Calculated properties

## InAuZn2O4 (R3m, no. 160)
DFT-r2SCAN results
calculated E_gap: 0.21 eV

## Nb2HfO7 (I4mm, no. 107)
r2SCAN+rVV10 results
calculated E_gap: 1.65 eV

## GaAlO2H2F4 (Imma, no. 74)
DFT-HSE06 results
calculated E_gap: 6.76 eV

## Ca3N2 (C2/m, no. 12)
DFT-r2SCAN results
calculated E_gap: 1.92 eV
experiment: Ca3N2 (α, anti-bixbyite, Ia-3): band gap 1.55 eV

## MgSiF6 (P-31c)
DFT-r2SCAN results
calculated E_gap: 9.04 eV

## ScNaK2O3 (Cmme, no. 67)
DFT-HSE06 results
calculated E_gap: 4.25 eV

## HgPb2F6 (Cmce, no. 64)
GW (G₀W₀@r2SCAN) results
calculated E_gap: 5.13 eV

## BiCoMn2O6 (C2221)
r2SCAN+U+rVV10 results
calculated E_gap: 0.69 eV

## CoPtGa2O6 (Pcca)
r2SCAN+U results
calculated E_gap: 1.48 eV

## Fe3NS2 (Cmc2_1, no. 36)
DFT-r2SCAN results
calculated E_gap: 0.06 eV

## CsCe(BO3)(CO3) (P-1)
DFT-HSE06 results
calculated E_gap: 3.13 eV

## FeBaTe3 (Amm2, no. 38)
DFT-r2SCAN results
calculated E_gap: 0.00 eV

## Sr2Al2HfO7 (P-421m)
DFT-r2SCAN results
calculated E_gap: 4.29 eV

## CaYNTe (R3m)
DFT-HSE06 results
calculated E_gap: 0.59 eV

## Mo2SrO6 (P1, no. 1)
DFT-r2SCAN results
calculated E_gap: 0.00 eV

## Tl2Se2O7 (P1, no. 1)
DFT-r2SCAN results
calculated E_gap: 3.53 eV

## Fe2Cs3Br9 (R-3c, no. 167)
DFT-HSE06 results
calculated E_gap: 2.68 eV

## Be3CO (R-3, no. 148)
DFT-HSE06 results
calculated E_gap: 3.08 eV

## Ca2Bi2P3O12Cl (P1, no. 1)
r2SCAN+rVV10 results
calculated E_gap: 4.16 eV

## HfMn2Be3 (P6/mmm), no spin
DFT-r2SCAN results
calculated E_gap: 0.00 eV

## o'-P2O5 (Pnma)
DD-RSH-CAM results
calculated E_gap: 10.28 eV
experiment: P2O5 (amorphous): optical gap 8.6 eV (UV absorption edge)

## Cr2VMgC2 (P6_3/mmc, no. 194)
DFT-r2SCAN results
calculated E_gap: 0.00 eV

## Sn4CrTi2 (C2/m, no. 12)
DFT-r2SCAN results
calculated E_gap: 0.00 eV

## HfFeMnN3 (Pc, no. 7)
DFT-r2SCAN results
calculated E_gap: 0.97 eV